Computed values

BaSi(PO4)2 in C2/m, (1 1 -2) surface plane, O-terminated, with O and 2 O beneath
functional: r²SCAN
shift of the outer O atoms toward the vacuum, relative to the slab midplane: -0.09 Å

YPtAs in P63/mmc, (0001) surface, ending in half a plane of Y over As
functional: r²SCAN
shift of the outer Y atoms toward the vacuum, relative to the slab midplane: -0.46 Å

orthorhombic barium fluoride, (1 0 0) surface plane, F-terminated, with F and 2 Ba beneath
functional: r²SCAN
shift of the outer F atoms toward the vacuum, relative to the slab midplane: -0.43 Å

fluorite-type PtSn2 in Fm-3m, (110) surface, ending in PtSn2 over PtSn2
functional: r²SCAN
shift of the outer Pt atoms toward the vacuum, relative to the slab midplane: -0.24 Å
shift of the outer Sn atoms toward the vacuum, relative to the slab midplane: 0.09 Å

lanthanum aluminum germanide (La3Al4Ge6) in P-3m1, (10-13) surface plane, Al-terminated, with Al and LaGe2 beneath
functional: r²SCAN
shift of the outer Al atoms toward the vacuum, relative to the slab midplane: -0.58 Å

Cu2HgSiSe4 in I-42m, (0 0 1) surface plane, terminated by a half layer of Cu, with 2 Se beneath
functional: r²SCAN
shift of the outer Cu atoms toward the vacuum, relative to the slab midplane: -1.17 Å

calcium iron nitride (Ca4FeN4) in Ibca, (1 0 1) surface plane, terminated by a half layer of N, with CaN beneath
functional: r²SCAN
shift of the outer N atoms toward the vacuum, relative to the slab midplane: 0.06 Å

magnesium niobium oxide (MgNb2O4) in Pbcm, (0 1 0) surface plane, terminated by a half layer of Mg, with 2 O, 2 Nb, 2 O, Mg and 2 O beneath
functional: r²SCAN
shift of the outer Mg atoms toward the vacuum, relative to the slab midplane: -0.32 Å

NiPdGe in P4/nmm, (001) surface, ending in Pd over Ge
functional: r²SCAN
shift of the outer Pd atoms toward the vacuum, relative to the slab midplane: -0.20 Å

Sr3Ru2O7 in I4/mmm, (103) surface, ending in half a plane of O over Sr
functional: r²SCAN
shift of the outer O atoms toward the vacuum, relative to the slab midplane: -0.21 Å

silver triflate in R-3, (11-20) surface plane, terminated by a half layer of Ag2C2S2, with F beneath
functional: r2SCAN+rVV10
shift of the outer S atoms toward the vacuum, relative to the slab midplane: 0.14 Å
shift of the outer Ag atoms toward the vacuum, relative to the slab midplane: -0.34 Å
shift of the outer C atoms toward the vacuum, relative to the slab midplane: -1.40 Å

PbBeF4 in Pnma, (100) surface, ending in Pb over F
functional: r2SCAN+rVV10
shift of the outer Pb atoms toward the vacuum, relative to the slab midplane: -0.05 Å

palladium gallium arsenide (Pd5GaAs) in P4/mmm, (1 0 0) surface plane, terminated by a half layer of Pd2Ga, with Pd3As beneath
functional: r²SCAN
shift of the outer Pd atoms toward the vacuum, relative to the slab midplane: -0.12 Å
shift of the outer Ga atoms toward the vacuum, relative to the slab midplane: -0.28 Å

ZrNb3C4 in R-3m, (01-12) surface, ending in half a plane of C over half a plane of Nb, half a plane of C and ZrNb
functional: r²SCAN
shift of the outer C atoms toward the vacuum, relative to the slab midplane: -0.22 Å

barium zinc arsenide (Ba2ZnAs2) in Ibam, (0 1 0) surface plane, Ba-terminated, with As beneath
functional: r2SCAN+rVV10
shift of the outer Ba atoms toward the vacuum, relative to the slab midplane: -0.03 Å

intermetallic Ca3Cu2Al7 in R-3m, (10-11) surface plane, terminated by a half layer of Ca, with Al, Ca and Cu beneath
functional: r²SCAN
shift of the outer Ca atoms toward the vacuum, relative to the slab midplane: -0.28 Å